low-density amorphous InGaZnO4 (4.75 g/cm³), Zn atom (bonded to 4 O at 1.90 to 2.03 Å), no defects, quench #3 by DFT-r2SCAN (remark: such values missed their lab check; a learned potential made the glass) -> ⁶⁷Zn quadrupole coupling C_Q (eQV_zz/h) -24.8 MHz, electric field gradient asymmetry parameter 0.64